DFT results

Within r²SCAN, boron interstitial at a coherent twin boundary (CTB) lying on (111) in cubic Rh (Fm-3m) (remark: not checked against measurements) is found to have a ΔE_seg, most favourable site in the fault, negative values favouring segregation of 0.205 eV and a ΔE_seg (most favorable site near the fault, negative = segregation favored) of 0.032 eV.